Calculated properties

Si-Si cleavage reaction between F⁻(aq) and the SiHF$_{2}$-SiH$_{3}$ cluster model of silicon, associative pathway, 3 additional explicit waters, etchant concentration 1 mol/L | PBE0-D3(BJ)/SMD//B3LYP-D4 (remark: this method missed its lab check; the change with temperature is unreliable) | log10(k$_{Eyring}$/s⁻¹) per bond at 80 °C with 1 mol/L etchant 2.3
F⁻ attack in aqueous solution that breaks the Si–Si bond of Si(OH)$_{2}$-Si on a (100)-type edge of a ten-atom silicon cage passivated with hydrogen, associative pathway, 3 additional explicit waters, etchant concentration 1 mol/L | ωB97M-V/C-PCM//B3LYP-D4 (remark: this method missed its lab check; the change with temperature is unreliable) | log10(k$_{Eyring}$/s⁻¹) per bond at 80 °C with 1 mol/L etchant 6.3
aqueous cleavage of the Si-H bond of Si(SiH3)(NH2)(OH)-H (a cluster model of silicon with nitrogen) by HF, associative pathway, 3 additional explicit waters, etchant concentration 1 mol/L | DLPNO-CCSD(T)/CBS//B3LYP-D4 plus ωB97M-V/SMD solvation (remark: this method missed its lab check; the change with temperature is unreliable; probably overstates the barrier, as another protonated group would leave first) | log10(k$_{Eyring}$/s⁻¹) per bond at 80 °C with 1 mol/L etchant -3.6
the aqueous cleavage of the Si-N bond of SiH(NH2)2-NHSiH3 (a cluster model of hydrogen-rich nitride or polysilazane) by H3PO4, 3 further explicit waters, etchant at 1 mol/L, associative path | r2SCAN-D4/SMD//B3LYP-D4 (remark: this method missed its lab check; the change with temperature is unreliable; probably overstates the barrier, as another protonated group would leave first; ωB97M-V's Si-N barriers are far below those from measured etch rates) | log10(k$_{Eyring}$/s⁻¹) per bond at 80 °C with 1 mol/L etchant 9.5 | log10(k$_{Eyring}$/s⁻¹) per bond at 160 °C with 1 mol/L etchant 9.5
Si–Si oxidation by HO$_{2}$⁻(aq) in silicon modeled as the SiH$_{2}$(OH)-SiF$_{3}$ cluster, microsolvated by 3 additional H2O, c(etchant) = 1 mol/L, oxidation in multiple steps | LC-ωPBE-D3(BJ)/SMD//B3LYP-D4 (remark: this method missed its lab check; the change with temperature is unreliable) | log10(k$_{Eyring}$/s⁻¹) per bond at 80 °C with 1 mol/L etchant 4.6
Si-N bond breaking by H2O (aqueous, Si3N4 cluster model Si(NH$_{2}$)$_{2}$F-NHSiH$_{3}$), associative mechanism, in pure water, 2 extra water molecules treated explicitly | PBE0-D3(BJ)/SMD//B3LYP-D4 (remark: this method missed its lab check; the change with temperature is unreliable; ωB97M-V's Si-N barriers are far below those from measured etch rates) | base-10 logarithm of the per-bond Eyring rate (s⁻¹) in neat water at 80 °C 3.0 | base-10 logarithm of the per-bond Eyring rate (s⁻¹) in neat water at 160 °C 2.8
wet-etch step in which HF and H$_{3}$O⁺ in water jointly break the Si-O bond of the SiO$_{2}$ cluster model Si(OSiH$_{3}$)$_{2}$F-OSiH$_{3}$, with 3 extra water molecules treated explicitly, 1 mol L⁻¹ preassembled etchant, via an associative pathway | LC-ωPBE-D3(BJ)/SMD//B3LYP-D4 (remark: this method missed its lab check; the change with temperature is unreliable) | log₁₀(k$_{TST}$/s⁻¹) per bond (80 °C, [preassociated etchant] = 1 M) 0.9
aqueous-phase scission of the silicon–oxygen bond in Si(OSiH$_{3}$)(OH)$_{2}$-OSiH$_{3}$ (a molecular model for SiO$_{2}$) by H$_{2}$SO$_{4}$, with 3 extra water molecules treated explicitly, 1 mol L⁻¹ preassembled etchant, via an associative pathway | r2SCAN-D4/SMD//B3LYP-D4 (remark: this method missed its lab check; the change with temperature is unreliable) | log₁₀(k$_{TST}$/s⁻¹) per bond (80 °C, [preassociated etchant] = 1 M) 0.7 | log₁₀(k$_{TST}$/s⁻¹) per bond (160 °C, [preassociated etchant] = 1 M) 1.0
Si-O bond breaking by HF (aqueous, SiO_xN_y cluster model Si(NHSiH$_{3}$)(OSiH$_{3}$)(OH)-OSiH$_{3}$), associative pathway, 3 additional explicit waters, etchant concentration 1 mol/L | PBE0-D3(BJ)/SMD//B3LYP-D4 (remark: this method missed its lab check; the change with temperature is unreliable) | log10(k$_{Eyring}$/s⁻¹) per bond at 80 °C with 1 mol/L etchant 2.8
the aqueous cleavage of the Si-O bond of SiH2(OH)-OSiH3 (a cluster model of hydrogen silsesquioxane) by water (helped by H3PO4), 3 further explicit waters, etchant at 1 mol/L, associative path | PBE0-D3(BJ)/SMD//B3LYP-D4 (remark: this method missed its lab check; the change with temperature is unreliable) | log10(k$_{Eyring}$/s⁻¹) per bond at 80 °C with 1 mol/L etchant 1.6 | log10(k$_{Eyring}$/s⁻¹) per bond at 160 °C with 1 mol/L etchant 1.8
aqueous reaction SiF$_{3}$-NHSiH$_{3}$ + OH⁻ (Si–N scission, SiN_x cluster model), associative pathway, 3 additional explicit waters, etchant concentration 1 mol/L | r2SCAN-D4/SMD//B3LYP-D4 (remark: this method missed its lab check; the change with temperature is unreliable; ωB97M-V's Si-N barriers are far below those from measured etch rates) | log10(k$_{Eyring}$/s⁻¹) per bond at 80 °C with 1 mol/L etchant 5.5
the aqueous cleavage of the Si-H bond of Si(SiH3)3-H (a cluster model of silicon) by acid hydrolysis with H3O⁺, 3 further explicit waters, etchant at 1 mol/L, direct path with no adduct | PBE0-D3(BJ)/SMD//B3LYP-D4 (remark: this method missed its lab check; the change with temperature is unreliable; probably too high, as the hydronium must stay beside the bond) | log10(k$_{Eyring}$/s⁻¹) per bond at 80 °C with 1 mol/L etchant -7.8 | log10(k$_{Eyring}$/s⁻¹) per bond at 160 °C with 1 mol/L etchant -5.5
aqueous cleavage of the Hf-O bond of Hf(OH)3-OTi(OH)3 (a cluster model of doped or mixed HfO2) by water, model with 3 extra explicit waters, bond hydrolysis in pure water | ωB97M-V/C-PCM//B3LYP-D4 (remark: this method missed its lab check; the change with temperature is unreliable; the metal has fewer neighbors than in many solids, so may react far more easily than its film; the metal may hold too few waters; ωB97M-V's barriers on metals are below measured ones; forms with a further bridge, which can be much lower, were left out) | base-10 logarithm of the per-bond Eyring rate (s⁻¹) in neat water at 80 °C -1.1 | base-10 logarithm of the per-bond Eyring rate (s⁻¹) in neat water at 160 °C 1.2
acid hydrolysis of the Si–C bond in the low-k organosilicate cluster model Si(CH$_{3}$)$_{3}$-CH$_{3}$ by aqueous H$_{3}$O⁺, dissociative mechanism, 3 additional explicit waters, etchant concentration 1 mol/L | DLPNO-CCSD(T)/CBS//B3LYP-D4 plus ωB97M-V/SMD solvation (remark: this method missed its lab check; the change with temperature is unreliable; probably too high, as the hydronium must stay beside the bond) | log10(k$_{Eyring}$/s⁻¹) per bond at 80 °C with 1 mol/L etchant -13.1 | log10(k$_{Eyring}$/s⁻¹) per bond at 160 °C with 1 mol/L etchant -9.8
Si–O bond scission in Si(CH$_{3}$)(OH)$_{2}$–OSi(OH)$_{3}$ (low-k SiCOH cluster model) by HF together with H$_{3}$O⁺ in water, with 3 extra water molecules treated explicitly, 1 mol L⁻¹ preassembled etchant, via an associative pathway | r2SCAN-D4/SMD//B3LYP-D4 (remark: this method missed its lab check; the change with temperature is unreliable) | log₁₀(k$_{TST}$/s⁻¹) per bond (80 °C, [preassociated etchant] = 1 M) 3.4
cleavage of the Si–O bond by aqueous H$_{2}$F$_{3}$⁻ in the Si(OH)$_{3}$-OSi(OH)$_{3}$ cluster model of SiO$_{2}$, associative pathway, 3 additional explicit waters, etchant concentration 1 mol/L | r2SCAN-D4/SMD//B3LYP-D4 (remark: this method missed its lab check; the change with temperature is unreliable) | log10(k$_{Eyring}$/s⁻¹) per bond at 80 °C with 1 mol/L etchant 7.0